Cl-terminated Si(001)-(2×1) with rebonded SB steps, reaction SiH4(g) + Cl* → H* + SiH3Cl(g) (exchange with a surface group; the two bonds swap partners) at a surface Si atom that is rebonded to a step, 4.73 nm² cell | HSE06-D3(BJ)//r2SCAN+rVV10 (remark: not checked against measurements) | energy of adsorption before reaction, with negative values for bound states -0.32 eV | reaction energy with both reactants and products at infinite separation 0.02 eV | reaction energy ΔE, separated reactants → adsorbed products (before desorption) -0.15 eV | desorption energy E_des (gaseous product) 0.16 eV
OH-terminated α-cristobalite SiO₂(101), 4.9 single SiOH/nm², reaction Hf-O-H* + SiCl4 → Hf-O-SiCl3* + HCl (next cycle's ligand exchange; following O-H* + HfCl4 → O-HfCl3* + HCl and then O-HfCl3* + H2O → O-HfCl2(OH)* + HCl and then O-HfCl2(OH)* + H2O → O-HfCl(OH)2* + HCl and then O-HfCl(OH)2* + H2O → O-Hf(OH)3* + HCl; the grafted Hf is bonded to one O and one OH of the surface), 1.63 nm² cell | HSE06-D3(BJ)//r2SCAN+rVV10 (remark: not checked against measurements) | energy of adsorption before reaction, with negative values for bound states -0.71 eV | reaction energy with both reactants and products at infinite separation -0.53 eV | best-site reaction energy including product desorption, from separated reactants to separated products (best of the sites found) -0.76 eV | reaction energy ΔE, separated reactants → adsorbed products (before desorption) -1.09 eV | desorption energy E_des (gaseous product) 0.57 eV